crystal	symmetry	case	functional	computed band gap Eg [eV]
TaRuTe4	C2/m	non-spin-polarized	r²SCAN	0.00